Simulation summary

Cu3Al [Pmmn], with the a axis shorter than b / RPBE + Boltzmann transport (remark: the same calculation in r2SCAN missed its lab check) / phonon-limited resistivity at 373 K (along a) 5.04 μΩ cm / phonon-limited resistivity at 373 K (along b) 7.25 μΩ cm / phonon-limited resistivity at 373 K (along c) 7.27 μΩ cm / phonon-limited resistivity at 373 K (averaged over directions) 6.33 μΩ cm
Pd2Be [I4/mmm] / r2SCAN + SOC + Boltzmann transport (remark: the same calculation in r2SCAN missed its lab check) / phonon-limited resistivity at 373 K (along a) 3.90 μΩ cm / phonon-limited resistivity at 373 K (along c) 6.35 μΩ cm / phonon-limited resistivity at 373 K (averaged over directions) 4.48 μΩ cm
YPd [Cmcm] / r2SCAN + SOC + Boltzmann transport (remark: the same calculation in r2SCAN missed its lab check) / phonon-limited resistivity at 373 K (along a) 19.8 μΩ cm / phonon-limited resistivity at 373 K (along b) 34.7 μΩ cm / phonon-limited resistivity at 373 K (along c) 14.1 μΩ cm / phonon-limited resistivity at 373 K (averaged over directions) 20.0 μΩ cm
D022 Al3Nb, tetragonal D0_22-ordered, space group I4/mmm (No. 139) / PBEsol + Boltzmann transport (remark: the same calculation in r2SCAN missed its lab check) / phonon-limited resistivity at 373 K (along a) 31.1 μΩ cm / phonon-limited resistivity at 373 K (along c) 23.5 μΩ cm / phonon-limited resistivity at 373 K (averaged over directions) 28.1 μΩ cm
ZrCo2Si2 [I4/mmm] / RPBE + Boltzmann transport (remark: the same calculation in r2SCAN missed its lab check) / phonon-limited resistivity at 373 K (along a) 25.7 μΩ cm / phonon-limited resistivity at 373 K (along c) 10.7 μΩ cm / phonon-limited resistivity at 373 K (averaged over directions) 17.5 μΩ cm
Cu2Sb [P4/nmm] / RPBE + Boltzmann transport (remark: the same calculation in r2SCAN missed its lab check) / phonon-limited resistivity at 373 K (along a) 14.8 μΩ cm / phonon-limited resistivity at 373 K (along c) 17.0 μΩ cm / phonon-limited resistivity at 373 K (averaged over directions) 15.4 μΩ cm
Ru2B3 [P6_3/mmc] / RPBE + Boltzmann transport (remark: the same calculation in r2SCAN missed its lab check) / phonon-limited resistivity at 373 K (along a) 6.35 μΩ cm / phonon-limited resistivity at 373 K (along c) 12.7 μΩ cm / phonon-limited resistivity at 373 K (averaged over directions) 7.62 μΩ cm
LuOs2 [P6_3/mmc] / PBEsol + Boltzmann transport (remark: the same calculation in r2SCAN missed its lab check; the mean free path is too short for Boltzmann transport to be reliable) / phonon-limited resistivity at 373 K (along a) 116 μΩ cm / phonon-limited resistivity at 373 K (along c) 48.0 μΩ cm / phonon-limited resistivity at 373 K (averaged over directions) 78.7 μΩ cm